Computed values

Crystal & Space group & Theory & net magnetization [μB per atom] \\
\hline
In2AlAsP3H3 & Cmc21 & HSEsol & 0.00 \\